Computed values

With r²SCAN+rVV10, we obtain for the removal of one surface atom as AuCl3(g) on initially unpassivated gold (100) surface with chlorine adsorbed to an areal density of 11.9 atoms/nm² (simulation cell with a 1.34 nm² cross-section parallel to the surface) (remark: not checked against measurements; a rebuilt layer, which a real surface needn't reach; an upper bound) an energy required for removal at the least strongly held site found, any ligands being taken from the surface of 2.49 eV. Calculations on the removal of one surface atom as GaBr3(g) on initially bare GaN(10-10) after substitution of 4.1 N per nm², each by 3 Br (simulation cell with a 0.99 nm² cross-section parallel to the surface) with RPBE//r²SCAN+rVV10 (remark: not checked against measurements; a rebuilt layer, which a real surface needn't reach; an upper bound) yield an energy required for removal at the least strongly held site found, any ligands being taken from the surface of -0.12 eV. With r²SCAN+rVV10, we obtain for the removal of one surface atom as GeCl4(g) on initially bare rutile GeO2(110), after replacing 1.9 O per nm² by 2 Cl each (1.07 nm² cell) (remark: not checked against measurements; an upper bound; sensitive to the slab's thickness) an energy required for removal at the least strongly held site found, any ligands being taken from the surface of 3.43 eV. Calculations on the removal of one surface atom as CH2(g) on diamond(100)-(2×1) whose dimer atoms each carry one H, with 1.0 HCl adsorbed per nm² (simulation cell with a 1.01 nm² cross-section parallel to the surface) with rev-vdW-DF2//r²SCAN+rVV10 (remark: not checked against measurements; a rebuilt layer, which a real surface needn't reach; an upper bound) yield an energy required for removal at the least strongly held site found, any ligands being taken from the surface of 5.97 eV. Calculations on the removal of one surface atom as Ag(g) on initially bare Ag(111), after adsorbing 6.9 F per nm² (0.86 nm² cell) with RPBE//r²SCAN+rVV10 (remark: not checked against measurements; an upper bound) yield an energy required for removal at the least strongly held site found, any ligands being taken from the surface of 1.93 eV. With r²SCAN+rVV10, we obtain for the removal of one surface atom as NH3(g) on 1.3 nm⁻² HF adsorbed on β-Si3N4(0001) with 6.0 nm⁻² NH2 and 6.0 nm⁻² NH (simulation cell with a 1.50 nm² cross-section parallel to the surface) (remark: not checked against measurements; an upper bound) an energy required for removal at the least strongly held site found, any ligands being taken from the surface of 0.33 eV. With rev-vdW-DF2//r²SCAN+rVV10, we obtain for the removal of one surface atom as H2O(g) on originally bare (010) face of alpha-MoO3 after uptake of 7.0 HBr molecules per square nanometer (simulation cell with a 1.29 nm² cross-section parallel to the surface) (remark: not checked against measurements; a rebuilt layer, which a real surface needn't reach; an upper bound; the slab may be too thin) an energy required for removal at the least strongly held site found, any ligands being taken from the surface of 0.82 eV. With HSE06//r²SCAN+rVV10, we obtain for the removal of one surface atom as SiO(g) on initially bare Si0.5Ge0.5(100), with buckled dimers (p(2×2)), after adsorbing 19.6 O per nm² (1.23 nm² cell) (remark: not checked against measurements; a rebuilt layer, which a real surface needn't reach; an upper bound; one random arrangement of the alloy) an energy required for removal at the least strongly held site found, any ligands being taken from the surface of 4.59 eV. With rev-vdW-DF2//r²SCAN+rVV10, we obtain for the removal of one surface atom as LaBr3(g) on hydroxylated h-La2O3(0001) (rearranged, surface OH) after OH → Br substitution at 5.0 nm⁻² (simulation cell with a 1.20 nm² cross-section parallel to the surface) (remark: not checked against measurements; a rebuilt layer, which a real surface needn't reach; an upper bound) an energy required for removal at the least strongly held site found, any ligands being taken from the surface of 6.14 eV. Calculations on the removal of one surface atom as SrCl2(g) on bare SrO-terminated tetragonal SrTiO3(001) after adsorption of 14.9 HCl per nm² (simulation cell with a 1.21 nm² cross-section parallel to the surface) with HSE06//r²SCAN+rVV10 (remark: not checked against measurements; a lower structure may exist; a rebuilt layer, which a real surface needn't reach; an upper bound) yield an energy required for removal at the least strongly held site found, any ligands being taken from the surface of 2.93 eV. With RPBE//r²SCAN+rVV10, we obtain for the removal of one surface atom as Ru(g) on initially unpassivated ruthenium (10-10) surface with nitrogen adsorbed to an areal density of 13.1 atoms/nm² (simulation cell with a 0.92 nm² cross-section parallel to the surface) (remark: not checked against measurements; a rebuilt layer, which a real surface needn't reach; an upper bound; r2SCAN+rVV10's magnetism here may be an artefact) an energy required for removal at the least strongly held site found, any ligands being taken from the surface of 6.18 eV. With rev-vdW-DF2//r²SCAN+rVV10, we obtain for the removal of one surface atom as SiO(g) on initially bare NiSi(010) surface (Pnma, shortest axis b) at an adsorbed O coverage of 14.2 nm⁻² (simulation cell with a 1.13 nm² cross-section parallel to the surface) (remark: not checked against measurements; a rebuilt layer, which a real surface needn't reach; an upper bound; the starting surface has a lower form) an energy required for removal at the least strongly held site found, any ligands being taken from the surface of 4.65 eV.